Computed values

r2SCAN gives Tl2CdZnF6 (P4/mmm) (+2.4% biaxial strain in the (001) plane, other dimensions held) an avg. NN distance r$_{NN}$ of 2.274 Å, a d$_{min}$(F–first shell) of 1.936 Å and a maximum distance from F to its first-shell neighbors of 2.201 Å.
r2SCAN predicts that tetragonal Ba$_{2}$LaAgF$_{8}$ (I4/mmm, no. 139) (remark: doubtful) has an orientationally averaged effective hole mass (harmonic average) of 9.020 m_0.
HSE03 predicts that monoclinic HfZrMo$_{2}$Si$_{2}$ (Cm, no. 8) has a calculated bandgap of 0.00 eV.
SevenNet-l3i5 (machine-learned potential) gives hexagonal ZnWN$_{2}$ (P6$_{3}$/mmc, no. 194) (-2.25% biaxial strain in the (10-10) plane, other dimensions held) a strain-induced change in total energy of 22.15 meV per atom and an average in-plane stress (σ$_{xx}$ + σ$_{yy}$)/2 (tensile > 0) of -16.62 GPa.
PBEsol gives orthorhombic Cu$_{2}$SiS$_{3}$ (Imm2, no. 44) a K$_{0}$ of 94 GPa.
HSE06 predicts that triclinic Zn$_{3}$InAlSe$_{3}$S$_{3}$ (P1, no. 1) (remark: doubtful: it includes the strain energy of another functional's geometry) has an excess enthalpy over a mechanical mixture of R3 Zn$_{3}$InAlSe$_{6}$ and R3 Zn$_{3}$InAlS$_{6}$ of 1.258 meV per atom.
AM05 gives orthorhombic Cd$_{3}$PbSe$_{4}$ (Pmmm, no. 47) an electronic DOS in a window of about ±0.2 eV centered on the Fermi energy of 0.126 states/eV per atom.
r2SCAN predicts that VAg (P4/nmm) has an average volume per atom of 15.3 Å³ per atom.